First-principles data

Crystal  Case  Method  Shortest interfacial Al-O bond, adsorbate Al to substrate O [Å]  Shortest H···Cl hydrogen-bond distance (surface O-H donor) [Å]  Largest change in Al-Cl bond length on adsorption [Å]  Largest change in Al-C bond length on adsorption [Å]
AlMe2Cl adsorbed on α-quartz SiO2(10-10) with 7.6 vicinal silanols per nm²  intact molecule, surface coverage 0.76 nm^-2  r2SCAN+rVV10  1.92  2.08  0.087  0.026